First-principles data

monoclinic PtV2Te6 (C2/m, #12), nanosheet, 1 layer
functional: HSE06+D3(BJ)
magnetic moment per atom: 0.37 μB/atom

monoclinic NiFe (P2/m, #10)
functional: DFT-HSE06
magnetic moment per atom: 1.85 μB/atom
lab value: Fe0.5Ni0.5 (alloy, Fm-3m): saturation moment per atom 1.56 μB (single crystal, 300 K, disordered, volume magnetization)

orthorhombic Eu2Zn4SiGe3 (Amm2, #38)
functional: PBEsol+D3(BJ)+U
magnetic moment per atom: 1.41 μB/atom

orthorhombic Mn2Co3Al(010) slab (Cmmm, #65), 11.9 Å film
functional: DFT-HSE06
magnetic moment per atom: 1.86 μB/atom

orthorhombic FeMo5Co (Amm2, #38)
functional: DFT-r2SCAN
magnetic moment per atom: 0.74 μB/atom

tetragonal HfCo2Ga5 (I4/mmm, #139)
functional: DFT-PBEsol
magnetic moment per atom: 0.03 μB/atom

CrIr (Cmmm), (100) surface, 11.4 Å film
functional: BEEF-vdW
remark: doubtful
magnetic moment per atom: 0.15 μB/atom

cubic MnRh2Al(110) slab (Fm-3m, #225), 4.2 Å film
functional: r²SCAN+rVV10
magnetic moment per atom: 1.15 μB/atom

Rb2CuCl2Br2 (Cmce), (001) surface, 10.7 Å film
functional: DFT-HSE06
magnetic moment per atom: 0.14 μB/atom

tetragonal VNi5As (P4/mmm, #123)
functional: HSE12
magnetic moment per atom: 0.29 μB/atom

ZrVSe4 (P21), (100) surface, 11.1 Å film
functional: DFT-PBEsol
magnetic moment per atom: 0.16 μB/atom

monoclinic Ag2MnCr2S6(110) slab (C2/m, #12), 10.1 Å film
functional: DFT-PBEsol
magnetic moment per atom: 0.82 μB/atom